Computed values

orthorhombic CdCaSSe (Pmm2, orthorhombic) by GGA-PBE -> me* 0.23 m0
rhombohedral InScO3 (R32, rhombohedral) by BLYP -> me* 0.37 m0
orthorhombic Mg3CaH8 (Immm, orthorhombic), at a pressure of 1.5 GPa by PBE+D3(BJ) -> me* 0.63 m0
monoclinic B4N3P (Cm, monoclinic), shear strain of +1.2% between the [010] and [100] directions by GFN1-xTB (tight binding) -> me* 1.92 m0
Mg5S2Se2Te (R3m) by GGA-PBE -> me* 0.22 m0
InYTe2Cl2, 2D slab, in-plane εxx = εyy = +4.8% by GGA-PBE -> me* 0.58 m0
Sr2ZrTiO6 (P4/mmm) by DFT-LDA -> me* 0.54 m0
rhombohedral MgPbS2 (R3m, rhombohedral) by r2SCAN+rVV10 -> me* 0.53 m0